## bare monoclinic ZrO2(-111), Si atom (in Cl3Si; bonded to 3 Cl, and to O of the surface) of reacted SiCl4 (split into Cl3Si (on O and Zr) and Cl (on Zr)), coverage 0.75 per nm²
PBEsol ΔSCF on r²SCAN+rVV10 geometries results
remark: its lab check passed, but had no case like this; other products may be lower
Si 2p3/2 core ionization energy (relative to the vacuum level of the surface with no adsorbate, calibrated using one experimental peak): 108.55 eV